PBEsol predicts that tin cadmium telluride (SnCdTe<sub>2</sub>) (R-3m) has a formation energy of -0.28 eV/atom.
PET-OMAD-S (machine-learned potential) gives the Li-In compound LiIn<sub>2</sub> (P-3m1) a formation energy of -0.18 eV/atom.
rVV10 gives Ge2Al2O5 (P-3m1) a formation energy of -1.92 eV/atom.
r2SCAN gives Ag<sub>6</sub>STeBr<sub>2</sub> (C2) (remark: doubtful: it includes the strain energy of another functional's geometry) a formation energy of -0.26 eV/atom.
PBEsol gives magnesium zinc sulfide (MgZn<sub>3</sub>S<sub>4</sub>) (Pmn2<sub>1</sub>) a formation energy of -0.96 eV/atom.
PBEsol predicts that Zn<sub>3</sub>SeTe<sub>2</sub> (P3m1) has a formation energy of -0.46 eV/atom.
MACE-MPA-0 (machine-learned potential) predicts that Sc<sub>2</sub>PCl<sub>3</sub> (P4/mmm) has a formation energy of -1.69 eV/atom.
SevenNet-l3i5 (machine-learned potential) predicts that the Mg-La compound Mg<sub>7</sub>La (P4/mmm) has a formation energy of -0.02 eV/atom.
r2SCAN gives SrCaSn2O6 (Pmma) (Pmma order with 67% unlike pairs) a formation energy of -2.50 eV/atom.
r2SCAN predicts that gamma′-tetracobalt nitride (remark: doubtful: it includes the strain energy of another functional's geometry) has a formation energy of 0.04 eV/atom.
optB86b-vdW gives ScGe<sub>2</sub>InTe<sub>5</sub> (P3m1) (remark: doubtful: it includes the strain energy of another functional's geometry) a formation energy of -0.45 eV/atom.
PBE gives the Ag-Pd-Ga compound AgPdGa<sub>6</sub> (P4/mmm) a formation energy of -0.10 eV/atom.